Calculated properties

formula  symmetry  case  method  remark  result
WMo7  Fm-3m  -  EAM (force field)  doubtful: the cell is unstable against strain in DFT  longitudinal sound speed in the polycrystalline material 4.494 km s⁻¹; S-wave velocity of the polycrystalline material 2.297 km s⁻¹; Debye characteristic temperature from elastic data 295.9 K
NaCrHfTe<sub>4</sub>  #8  no spin  r2SCAN+rVV10  doubtful: it includes the strain energy of another functional's geometry  total energy with respect to the ferromagnetically initialized calculation 2009 meV per Cr atom
AuSbO<sub>2</sub>  #12  -  PBE0  -  calculated band gap 3.1 eV
Ru<sub>2</sub>NiSn<sub>3</sub>  #65  -  GGA-PBEsol  -  bulk modulus B<sub>0</sub> 151 GPa
SrTaAsO<sub>6</sub>  #149  -  GGA-PBEsol  -  electron effective mass m* 0.58 m0
Fe<sub>5</sub>Sn  #123  -  GGA-PBEsol  -  average volume per atom 12 Å3/atom
Sr<sub>2</sub>La<sub>2</sub>CuW<sub>2</sub>O<sub>12</sub>  #166  -  r²SCAN  -  formation energy per atom -2.9 eV atom⁻¹
NaAg<sub>2</sub>AlF<sub>6</sub>  #225  -  LDA  -  electron effective mass m* 0.44 m0
Li<sub>2</sub>Tl<sub>2</sub>SiS<sub>6</sub>  #9  -  SevenNet-0 (machine-learned potential)  -  minimum optical phonon frequency ω<sub>min</sub> at the Γ point (imaginary modes negative) 26.01 cm-1
Fe<sub>7</sub>Sn<sub>7</sub>F<sub>34</sub>  #12  -  LDA+U  not the ground state  calculated band gap 0.4 eV
CuBS2  P21  -  GGA-PBEsol  -  average volume per atom 15 Å3/atom
Mn2CoIn  F-43m  +2.4% biaxial strain in the (001) plane  PET-OMat-S (machine-learned potential)  -  average volume per atom 15 Å3/atom
ScMnPb  #129  on the lattice of ScMnGe  r²SCAN  -  near-Fermi-level density of states (DOS, window half-width ≈ 0.2 eV) 0.566 states/eV per atom; spin polarisation in the vicinity of the Fermi level -43.63 %; maximum atom-resolved spin moment 3.773 μB
NaLi<sub>2</sub>Rh<sub>3</sub>O<sub>6</sub>  #148  -  TPSS  -  electron effective mass m* 0.78 m0
W<sub>2</sub>CoNi<sub>4</sub>Cu  #123  -  r²SCAN  -  ρ 12.70 g/cm3; mean nearest-neighbor separation 2.553 Å; a-axis lattice constant 3.615 Å; cell length c 7.251 Å; ⟨d⟩ from the Ni site to its 12 NNs 2.559 Å
W3VSe8  P-6m2  -0.8% biaxial strain in the (10-10) plane  rev-vdW-DF2  -  magnetic moment 0.1 μ_B/atom
CaIn2  R-3m  -  WC  -  near-Fermi-level density of states (DOS, window half-width ≈ 0.2 eV) 0.439 states/eV per atom; mean Fermi velocity ⟨v<sub>F</sub>⟩ 7.489 10⁵ m/s
BaPdPO6  P312  -  r2SCAN+rVV10  -  calculated band gap 0.0 eV
Mg<sub>2</sub>Hf<sub>2</sub>Ti  #139  -  PET-OMat-S (machine-learned potential)  without LO-TO splitting  highest Γ-point phonon frequency 233 cm-1
V<sub>5</sub>Rh<sub>6</sub>Ni  #71  -3% uniaxial strain along [100]  BEEF-vdW  -  near-Fermi-level density of states (DOS, window half-width ≈ 0.4 eV) 1.039 states/eV per atom
LaY<sub>2</sub>Co<sub>2</sub>B<sub>2</sub>O<sub>3</sub>  #139  -  PBEsol+DMFT  -  largest screened d-shell local moment in the paramagnetic phase 0.043 μB; max. instantaneous d moment 1.343 μB; mass enhancement factor 1.102
BaAl<sub>2</sub>Ti<sub>2</sub>O<sub>8</sub>  #147  -  SevenNet-l3i5 (machine-learned potential)  -  average volume per atom 17 Å3/atom
Si2H2Cl4  P21/c  on the lattice of Ge2H2Cl4  HSE  doubtful  hole effective mass (harmonic mean over directions) 4.588 m0
RuRh<sub>8</sub>  #139  +1% biaxial strain in the (001) plane  r²SCAN  -  near-Fermi-level density of states (DOS, window half-width ≈ 0.2 eV) 1.091 states/eV per atom; E<sub>strained</sub> − E<sub>unstrained</sub> 3.821 meV per atom; ⟨σ<sub>∥</sub>⟩ (tension positive) 4.595 GPa
SbB4N5  I-4  -  rVV10  doubtful: it includes the strain energy of another functional's geometry  formation energy per atom -0.2 eV atom⁻¹
Sc4AgMg2In  R-3m  -  PET-OMat-S (machine-learned potential)  -  minimum optical phonon frequency ω<sub>min</sub> at the Γ point (imaginary modes negative) 65.54 cm-1
Cs<sub>3</sub>NbO<sub>8</sub>  #121  -  GGA-PBEsol  -  elastic stiffness constant C<sub>33</sub> 40.97 GPa; elastic stiffness constant C<sub>44</sub> 8.26 GPa; Poisson's ratio (Voigt–Reuss–Hill average) 0.328; longitudinal sound speed in the polycrystalline material 3.126 km s⁻¹; S-wave velocity of the polycrystalline material 1.583 km s⁻¹; Debye characteristic temperature from elastic data 199.6 K
KDyTe2  #166  -  r²SCAN  -  calculated band gap 0.0 eV
Sn2S3Te  P3m1  -  RPA@r2SCAN  -  formation energy per atom -0.4 eV atom⁻¹
Ta<sub>4</sub>VMo  #38  -  MACE-MPA-0 (machine-learned potential)  -  Voigt–Reuss–Hill shear modulus 60.22 GPa; E<sub>Hill</sub> 165.4 GPa; Poisson's ratio (Voigt–Reuss–Hill average) 0.373; longitudinal sound speed in the polycrystalline material 4.580 km s⁻¹; S-wave velocity of the polycrystalline material 2.059 km s⁻¹; Debye characteristic temperature from elastic data 269.1 K
tetragonal TaRu  -  +0.5% biaxial strain in the (100) plane  GGA-PBEsol  -  589 nm reflectivity 50.78 %; index of refraction at 589 nm 3.968; extinction coefficient at 589 nm 2.751; index of refraction at 193 nm 1.234; extinction coefficient at 193 nm 2.906
Pb<sub>2</sub>SeTe  -  isolated sheet, on the lattice of Sn2SeTe  GGA-PBEsol  -  electron effective mass m* 0.18 m0